Simulation summary

We ran LDA on orthorhombic Ca3In2Sn in Cmmm (remark: doubtful) and found that its density of states within about 0.2 eV of the Fermi level is 0.366 states/eV per atom.
We ran GGA-PBEsol on rhombohedral ScNiF6 in R-3 and found that its density of states within about 0.2 eV of the Fermi level is 0.543 states/eV per atom, its spin polarisation near the Fermi level is 99.99 % and its largest spin moment on one atom is 0.804 μB.
We ran BLYP on tetragonal Hf5BN4 in I4/m (under 6 GPa) and found that its density of states within about 0.2 eV of the Fermi level is 0.263 states/eV per atom.
We ran SOGGA on Ca4Pd4MgZn in C2/m and found that its density of states within about 0.2 eV of the Fermi level is 0.401 states/eV per atom.
We ran AM05 on tetragonal ZrNi6Al in P4/mmm and found that its density of states within about 0.2 eV of the Fermi level is 0.750 states/eV per atom.
When tetragonal RuO2 in P4_2/mnm (biaxially strained by -1.5% in the (001) plane) is calculated with GGA-PBEsol, the density of states within about 0.2 eV of the Fermi level is 0.555 states/eV per atom, the energy relative to the unstrained cell is 6.511 meV/atom and the mean in-plane stress, positive in tension is -6.834 GPa.
We ran GGA-PBEsol on inverse Heusler Fe2CoSi in F-43m (+0.75% biaxial strain in the (001) plane) and found that its density of states within about 0.2 eV of the Fermi level is 0.415 states/eV per atom, its mean Fermi velocity is 4.025 10⁵ m/s, its spin polarisation near the Fermi level is 45.99 %, its largest spin moment on one atom is 2.629 μB, its energy relative to the unstrained cell is 0.954 meV/atom and its mean in-plane stress, positive in tension is 1.903 GPa.
When PtPdPb4 in P4/mmm is calculated with HSE, the density of states within about 0.2 eV of the Fermi level is 0.405 states/eV per atom.